DFT results

Ir1 Ru1 W2 (No. 139) by DFT-LDA -> density of states within about 0.2 eV of the Fermi level 0.749 states/eV per atom, mean Fermi velocity 6.157 10⁵ m/s
ordered Ra2SrSe2.5S0.5 (No. 12) by DFT (PBEsol) -> bulk modulus 40 GPa
Al1 Fe2 Si1 (No. 123), ε_biax = -2.4% in the (100) plane by r2SCAN meta-GGA -> lowest optical phonon at the zone centre (negative if imaginary) 232.2 cm⁻¹
W3Mo (P4/nmm), on the lattice of Ta3Mo by r2SCAN meta-GGA -> resistivity at 300 K 8.8 μΩ cm